| Crystal | Space group | Theory | Reflectivity (450 nm) [%] | Reflectivity (550 nm) [%] | Reflectivity (633 nm) [%] | Reflectivity (650 nm) [%] |
|---|---|---|---|---|---|---|
| NbSeS | P-3m1 | r2SCAN+rVV10 | 38 | 32 | 31 | 31 |